## Cr<sub>2</sub>NiGe (P4/mmm, No. 123)
LDA results
remark: without LO-TO splitting
highest zone-center phonon: 321 cm-1

## antiperovskite La<sub>3</sub>InO (Pm-3m, No. 221)
BEEF-vdW results
remark: without LO-TO splitting
highest zone-center phonon: 315 cm-1

## Y3Ga5O12 (Ia-3d)
SevenNet-0 (machine-learned potential) results
remark: without LO-TO splitting
highest zone-center phonon: 694 cm-1

## Al<sub>8</sub>P<sub>7</sub>As (Fmm2, No. 42)
MACE-MPA-0+D3(BJ) (machine-learned potential) results
remark: without LO-TO splitting
highest zone-center phonon: 440 cm-1

## MoWO<sub>6</sub> (P4mm, No. 99), (001) plane strained biaxially by -3%
PBEsol results
remark: without LO-TO splitting
highest zone-center phonon: 1095 cm-1

## Cs<sub>4</sub>CdZnPb<sub>2</sub> (C2/m, No. 12)
MACE-MPA-0 (machine-learned potential) results
remark: without LO-TO splitting
highest zone-center phonon: 167 cm-1

## Hf<sub>3</sub>RhMn<sub>2</sub>Al<sub>3</sub> (P-62m, No. 189)
PBEsol results
remark: without LO-TO splitting
highest zone-center phonon: 350 cm-1

## Pd<sub>5</sub>Au (P4/mmm, No. 123)
PET-OMAD-S (machine-learned potential) results
remark: without LO-TO splitting
highest zone-center phonon: 223 cm-1

## GeSn<sub>3</sub>O<sub>8</sub> (P2/m, No. 10)
PBEsol results
remark: without LO-TO splitting
highest zone-center phonon: 756 cm-1

## Au2SiSe3 (Cmc21)
PET-OMAD-S (machine-learned potential) results
remark: without LO-TO splitting
highest zone-center phonon: 425 cm-1

## HgMgS<sub>2</sub> (R3m, No. 160)
PBEsol results
remark: without LO-TO splitting
highest zone-center phonon: 329 cm-1

## ZrHfGa4 (P6/mmm)
PET-OMat-S (machine-learned potential) results
remark: without LO-TO splitting
highest zone-center phonon: 279 cm-1

## RbLi3Al4H4 (Pm)
PET-OMAD-S (machine-learned potential) results
remark: without LO-TO splitting
highest zone-center phonon: 1502 cm-1

## PdCo<sub>4</sub> (I4/m, No. 87)
PET-OMat-S (machine-learned potential) results
remark: without LO-TO splitting
highest zone-center phonon: 239 cm-1

## Mn<sub>2</sub>IrCo<sub>2</sub>PdGa<sub>2</sub> (P-4m2, No. 115)
PET-OMat-S (machine-learned potential) results
remark: without LO-TO splitting
highest zone-center phonon: 263 cm-1

## C5H10N2O6 (P21), at 2 GPa
CHGNet 0.3.0+D3(BJ) (machine-learned potential) results
remark: doubtful: it relaxed to a cell whose proportions differ from the given one's by over 8%; without LO-TO splitting
highest zone-center phonon: 3457 cm-1